Task: estimate the r2SCAN+rVV10 result for LaSnBr5 [P21/m].
Answer: nearest-neighbour bond length d(Sn–Br) 2.83 angstrom and nearest-neighbour bond length d(La–Br) 2.87 angstrom